Computed values

| crystal | symmetry | system | theory | remark | result |
|---|---|---|---|---|---|
| CaMgZn2In | No. 119 | fixed CaMgZn2Al cell | SG4 | - | frequency of the lowest Γ-point optical mode (negative values denote imaginary frequencies) 99.01 cm^-1 |
| CoMnCr4Se8 | F-43m | - | r2SCAN | not the ground state | frequency of the lowest Γ-point optical mode (negative values denote imaginary frequencies) 94.53 cm^-1 |
| Nb2Ag | No. 139 | - | HSE06 | - | calculated energy gap 0.00 eV |
| Rb2SrOsO6 | No. 225 | - | HSE06 | - | formation energy -1.54 eV per atom |